| Crystal | Space group | Case | Functional | Result |
|---|---|---|---|---|
| ordered Mg0.6Hg0.4Te | #160 | under an applied pressure of 4 GPa | HSEsol | lowest optical phonon frequency at Γ (imaginary shown as negative) 14.04 cm-1 |
| ordered In0.2Ga0.8Sb | #160 | under biaxial strain of +2.4% in the (0001) plane, other dimensions fixed | CHGNet 0.3.0 (machine-learned potential) | lowest optical phonon frequency at Γ (imaginary shown as negative) 11.78 cm-1 |
| L10 NiFe | #123 | +1.2% [001]/[100] shear strain | r²SCAN | lowest optical phonon frequency at Γ (imaginary shown as negative) 212.2 cm-1 |
| ordered Ba3In0.5Ga0.5O5 | #121 | - | CHGNet 0.3.0 (machine-learned potential) | lowest optical phonon frequency at Γ (imaginary shown as negative) -71.63 cm-1 |
| Ba2BN2H | #166 | - | GGA-PBEsol | lowest optical phonon frequency at Γ (imaginary shown as negative) 37.12 cm-1; ε∞ (isotropic average) 4.076; long-wavelength index of refraction (isotropic average) 2.019; birefringence n∥ − n⊥ relative to the optic axis -0.020 |
| BaAuIn3 | #107 | - | AM05 | lowest optical phonon frequency at Γ (imaginary shown as negative) 44.82 cm-1 |
| Mg2AsH | R-3m | - | PET-MAD-S 1.6+D3(BJ) (machine-learned potential) | lowest optical phonon frequency at Γ (imaginary shown as negative) 218.4 cm-1 |
| tetradymite-type Bi2Te2Se | R-3m | +3.6% shear strain between [11-20] and [1-100] | rVV10 | lowest optical phonon frequency at Γ (imaginary shown as negative) 34.79 cm-1 |
| α-SnS | Pnma | +3% biaxial strain in the (001) plane, other dimensions held | HSE06 | lowest optical phonon frequency at Γ (imaginary shown as negative) 29.21 cm-1 |
| SrMgSbH | P3m1 | - | GGA-PBEsol | lowest optical phonon frequency at Γ (imaginary shown as negative) 89.53 cm-1; ε∞ (isotropic average) 9.551; long-wavelength index of refraction (isotropic average) 3.091; birefringence n∥ − n⊥ relative to the optic axis -0.149 |
| Ga6As5Sb | #25 | - | PET-OMat-S+D3(BJ) (machine-learned potential) | lowest optical phonon frequency at Γ (imaginary shown as negative) 48.16 cm-1; κl,avg (300 K) 17.43 W/m-K; directionally averaged lattice thermal conductivity at 300 K without isotope scattering 17.69 W/m-K |
| ordered Al0.5In0.5S | #166 | - | r²SCAN | lowest optical phonon frequency at Γ (imaginary shown as negative) -45.04 cm-1 |
| CuInPbTe3Se | #1 | in the unit cell of CuInSnTe3Se | GGA-PBEsol | lowest optical phonon frequency at Γ (imaginary shown as negative) 37.69 cm-1 |
| LiGdPtGe2 | #119 | - | SevenNet-l3i5 (machine-learned potential) | lowest optical phonon frequency at Γ (imaginary shown as negative) 65.33 cm-1 |
| In3Ir2Ag | #123 | in the unit cell of Cd3Ir2Ag | HSE06 | lowest optical phonon frequency at Γ (imaginary shown as negative) 64.26 cm-1 |
| MnAl2S2Se2 | #1 | - | r²SCAN | lowest optical phonon frequency at Γ (imaginary shown as negative) 90.87 cm-1 |